Calculated properties

α-cristobalite SiO2(101) with OSiMe3 and OH coverages of 2.4 and 2.4 nm⁻², Cl atom (bonded to Zr; accepting an H bond from O; one of 4 alike) of intact adsorbed ZrCl4, coverage 0.61 per nm² by PBEsol ΔSCF on r2SCAN+rVV10 geometries (remark: not checked against measurements; one of several forms of this termination) => Cl 2p3/2 binding energy shift relative to Cl bonded to Zr in gas-phase ZrCl4 -1.99 eV
gaseous Ir(OMe)3, name: trimethoxoiridium by ωB97M-V without VV10//ωB97X-D3(BJ) => permanent electric dipole moment 3.73 D